Calculated properties

[transition-state theory on r2SCAN+rVV10] Cu(111) (clean surface), tricarbonyl(1,3-cyclohexadiene)ruthenium adsorbed on a full inhibitor layer of 3-hexyne (bound by hexyne → C6H9* + ½ H2; 2.7 per nm²), 1.48 nm² supercell, gas pressure 10 Pa (remark: not checked against measurements; with estimated vibrations): log10 of the equilibrium site occupancy (fraction of sites) by the intact molecule at 250 °C, neglecting reactions = -9.9
[optB88-vdW//r2SCAN+rVV10] 0.50 ML O/W(110) in the (2×1) phase (3-fold hollow sites), reaction Ru(tmm)(CO)3 → Ru(CO)3* + tmm* (Ru(tmm)(CO)3 = tricarbonyl(trimethylenemethane)ruthenium), A = 1.13 nm² per cell (remark: r2SCAN+rVV10 missed its lab check on barriers; a structure isn't fully relaxed; the saddle covers only part of the step; the saddle may be that of another motion): ΔETS (vs. separated reactants) = 0.09 eV
[transition-state theory on ωB97M-V//r2SCAN+rVV10] amorphous HfO2 with 6.7 OH per 100 Å² of surface, reaction HfCl4 → HfCl3* + Cl* at a full inhibitor layer of benzoic acid (bound by PhCOOH + OH* → C7H5O2* + H2O; 5.0 per nm²), less one molecule per cell,, 1.19 nm² supercell, gas pressure 10 Pa (remark: not checked against measurements; from a constrained structure, not a true saddle; one patch of a glass that a learned potential made; the product can fall back, so it assumes a further step that takes 1 s; the top may be a constrained point on the way into the layer; with estimated vibrations): log10(r_net / s⁻¹) per site at 150 °C, competing reactions neglected = -1.0, log10(r_net / s⁻¹) per site at 250 °C, competing reactions neglected = -3.3, log10(r_net / s⁻¹) per site at 350 °C, competing reactions neglected = -4.9
[rev-vdW-DF2//r2SCAN+rVV10] α-cristobalite SiO2(101) at a coverage of 4.9 Cl nm⁻², reaction MoCl5 → MoCl4* + Cl* (opening one of the surface's Si-O bonds), A = 1.63 nm² per cell (remark: not checked against measurements): reaction energy to the adsorbed products, relative to the separated reactants = 1.56 eV
[transition-state theory on rev-vdW-DF2//r2SCAN+rVV10] pristine (100) surface of TiN, tricarbonyl(trimethylenemethane)ruthenium adsorbed on a full inhibitor layer of dichlorodimethylsilane (bound by SiMe2Cl2 → SiC2H6Cl* + Cl*; 1.7 per nm²), A = 1.78 nm² per cell (remark: not checked against measurements; its electronic state is in doubt; with estimated vibrations): kB T² d ln k_des/dT for molecular desorption at 250 °C = 0.89 eV, decadic logarithm of the molecular desorption rate constant in s⁻¹ at 150 °C = 6.9, decadic logarithm of the molecular desorption rate constant in s⁻¹ at 250 °C = 8.9, decadic logarithm of the molecular desorption rate constant in s⁻¹ at 350 °C = 10.3
[transition-state theory on rev-vdW-DF2//r2SCAN+rVV10] bare Ru(0001), reaction [C4H9S]* + CoCp2 → C5H5* + [C4H9S]Co(C5H5) (CoCp2 = bis(cyclopentadienyl)cobalt) at a full inhibitor layer of butanethiol (bound by BuSH → C4H9S* + ½ H2; 5.7 per nm²), less one molecule per cell,, 1.57 nm² cell, gas at 10 Pa (remark: not checked against measurements; from a constrained structure, not a true saddle; the true top may be higher; with estimated vibrations): log10 of the surface reaction rate constant relative to the adsorbed state, k in s⁻¹, T = 250 °C = -6.3